Simulation summary

[hybrid DFT (HSE06)] Si-I, substitutional molybdenum dopant, energetically preferred configuration in each charge state (remark: a charge isn't stable at this strain): change in formation energy at -2% biaxial strain in the (001) plane in the most favourable orientation (charge -1, Fermi level at the valence band top) = -106 meV, change in formation energy at +2% biaxial strain in the (001) plane in the most favourable orientation (charge -1, Fermi level at the valence band top) = -295 meV, change in formation energy at +1% strain under uniaxial stress along [110] in the most favourable orientation (charge -1, Fermi level at the valence band top) = -66 meV
[hybrid DFT (HSE06)] 3C-CSi, hydrogen-hydrogen pair (Hᵢ–Hᵢ), energetically preferred configuration in each charge state (remark: the pair may not be bound; it may have changed its form; not checked against measurements): change in formation energy at -2% biaxial strain in the (001) plane in the most favourable orientation (charge +2, Fermi level at the valence band top) = 305 meV